With MACE-MPA-0 (machine-learned potential), we obtain for Co2PdFe4 (I4mm, tetragonal) (+1.6% (110) biaxial strain, out-of-plane dimension fixed) a strain energy per atom of 8.078 meV/atom and a half-trace of the in-plane stress tensor (compression negative) of 6.304 GPa.